Simulation summary

α-GeSe, potassium-for-germanium substitution (KGe) by DD-RSH-CAM (remark: this charge state isn't settled) -> nearest-neighbour K–Se distance, charge state -1 3.07 Å, displacement of K from the lattice site in charge state -1 0.55 Å